Simulation summary

barium bismuth selenide BaBiSe3 (P-1, No. 2), S-for-Se substitution (S_{Se}) (5-fold site), substituted fraction x = 1/18; PBEsol; substitution energy: -0.1 eV
intermetallic HfFeCoGa (F-43m, No. 216), Ge-for-Ga substitution (Ge_{Ga}), substituted fraction x = 1/8; PET-MAD-S 1.6 (machine-learned potential); substitution energy: 0.3 eV
YRh4Si2 (P42/mnm), Ga substituting for Si, 1 in 8; optPBE-vdW (remark: doubtful: it includes the strain energy of another functional's geometry); substitution energy: 0.8 eV
La3Pt2Zn4 (C2/m), Ni substituting for Pt, 1 in 6; r²SCAN; substitution energy: 1.9 eV
hafnium tungsten silicide HfWSi (Pnma, No. 62), Sb-for-Si substitution (Sb_{Si}), substituted fraction x = 1/8; r²SCAN; substitution energy: 2.2 eV
ordered Ge0.2Si0.8 (I4_1/a, No. 88), As-for-Ge substitution (As_{Ge}), substituted fraction x = 1/8; PBEsol; substitution energy: 0.4 eV
MgV4S8 (F-43m), P substituting for S (4-fold site), 1 in 32; r2SCAN+rVV10; substitution energy: 2.5 eV
barium tin oxide BaSn2O3 (Pca2_1, No. 29), As-for-O substitution (As_{O}) (site 2 of 3), substituted fraction x = 1/12; PBEsol; substitution energy: 4.2 eV
intermetallic Sc2FeCo3 (R-3m, No. 166), Au-for-Fe substitution (Au_{Fe}), substituted fraction x = 1/4; r²SCAN; substitution energy: 0.1 eV
intermetallic Ti2In5 (P4/mbm, No. 127), Sn-for-Ti substitution (Sn_{Ti}), substituted fraction x = 1/8; MACE-MPA-0 (machine-learned potential); substitution energy: 1.4 eV
intermetallic MgScNi (P31m, No. 157), Cu-for-Ni substitution (Cu_{Ni}) (9-fold site), substituted fraction x = 1/9; r2SCAN+rVV10; substitution energy: 0.2 eV
intermetallic Zr2Zn3Al3 (Pmmm, No. 47), Sc-for-Zr substitution (Sc_{Zr}), substituted fraction x = 1/8; r²SCAN (remark: doubtful); substitution energy: 0.2 eV
Hf6Zr2CN7 (Pmmm, No. 47), P-for-N substitution (P_{N}) (site 5 of 5), substituted fraction x = 1/14; r²SCAN (remark: doubtful); substitution energy: 3.3 eV
BaB2VO6 (R-3), zinc substitutional on boron, site fraction 1/8; PBEsol; substitution energy: 3.3 eV
intermetallic Hf3ZnGa3 (C2/m, No. 12), Ge-for-Ga substitution (Ge_{Ga}) (next to 1 Ga, 5 Hf and 3 Zn), substituted fraction x = 1/18; r²SCAN; substitution energy: 0.0 eV
intermetallic LaAu3In4 (P4/mmm, No. 123), Pd-for-Au substitution (Pd_{Au}) (5-fold site), substituted fraction x = 1/12; r²SCAN; substitution energy: -0.2 eV
Na2TlInS4 (P2/m), Se substituting for S (next to 2 In, 3 Na and 1 Tl), 1 in 16; LDA (remark: doubtful: it includes the strain energy of another functional's geometry); substitution energy: 0.4 eV
Ta5CN4 (P-6m2), P substituting for N (site 2 of 2), 1 in 16; OFR2 (remark: doubtful: it includes the strain energy of another functional's geometry); substitution energy: 3.2 eV
ordered Cd0.25Hg0.75Te (R3m, No. 160), In-for-Hg substitution (In_{Hg}) (site 2 of 3), substituted fraction x = 1/12; HSE06 (remark: doubtful: it includes the strain energy of another functional's geometry); substitution energy: 0.2 eV
SC16 GaAs (Pa-3, No. 205), P-for-As substitution (P_{As}), substituted fraction x = 1/16; r²SCAN; substitution energy: 0.0 eV
Ba2AuTe2F2 (P-4m2, No. 115), Sb-for-Te substitution (Sb_{Te}), substituted fraction x = 1/8; PBEsol; substitution energy: 0.9 eV
Zr2TaRh (P4/mmm), Sn substituting for Ta, 1 in 8; PBEsol; substitution energy: -1.1 eV
HfZrCS (P-6m2, No. 187), P-for-S substitution (P_{S}) (next to 6 Hf), substituted fraction x = 1/8; r2SCAN+D3(BJ); substitution energy: 1.0 eV
Hf4C2AsTe (P-6m2, No. 187), Ti-for-Hf substitution (Ti_{Hf}) (site 1 of 2), substituted fraction x = 1/16; PET-OMat-S (machine-learned potential); substitution energy: 0.3 eV